DFT results

Task: estimate the PET-OMat-S+D3(BJ) (machine-learned potential) result for C₁₀H₁₂N₂O₈S₂ in P-1, No. 2 (under biaxial strain of +2% in the (001) plane, other dimensions fixed).
Answer: energy difference ΔE with respect to the unstrained lattice 0.889 meV per atom and mean in-plane normal stress in the tension-positive convention 0.607 GPa

Q: What does PET-OMAD-S (machine-learned potential) give for the cesium lead iodide CsPbI₃ in Cmcm, No. 63 (+0.8% (001) biaxial strain)?
A: The energy difference ΔE with respect to the unstrained lattice is 0.317 meV per atom and the mean in-plane normal stress in the tension-positive convention is 0.139 GPa.

Q: What does rigid-ion Morse (force field) give for the zirconium oxide ZrO₂ in P4₂/nmc, No. 137 (+2.25% shear deformation between [100] and [001]) (remark: doubtful)?
A: The energy difference ΔE with respect to the unstrained lattice is 1.932 meV per atom and the tangential stress is 2.492 GPa.

Q: What does PET-OMat-S (machine-learned potential) give for tetrataenite (NiFe) (+2.25% shear deformation between [100] and [001])?
A: The energy difference ΔE with respect to the unstrained lattice is 2.155 meV per atom and the tangential stress is 2.740 GPa.

Q: What does PET-OMat-S (machine-learned potential) give for the scandium niobium oxide ScNb₂O₆ in P2₁, No. 4 (+2% uniaxial deformation along [100], cell otherwise fixed)?
A: The energy difference ΔE with respect to the unstrained lattice is 4.148 meV per atom and the uniaxial tensile stress (negative in compression) is 5.275 GPa.

Task: estimate the PET-OMat-S (machine-learned potential) result for the tungsten vanadium oxide WV₂O₆ in P4₂/mnm, No. 136 (+1.5% [100] uniaxial strain).
Answer: energy difference ΔE with respect to the unstrained lattice 1.137 meV per atom and uniaxial tensile stress (negative in compression) 2.181 GPa

Task: estimate the SevenNet-0 (machine-learned potential) result for FePSe in P2₁/c, No. 14 (+1.5% uniaxial deformation along [001], cell otherwise fixed).
Answer: energy difference ΔE with respect to the unstrained lattice 1.727 meV per atom and uniaxial tensile stress (negative in compression) 2.531 GPa

Task: estimate the rev-vdW-DF2 result for LiH₂I in P2₁/m, No. 11 (-0.75% (001) biaxial strain).
Answer: energy difference ΔE with respect to the unstrained lattice 0.244 meV per atom and mean in-plane normal stress in the tension-positive convention -0.260 GPa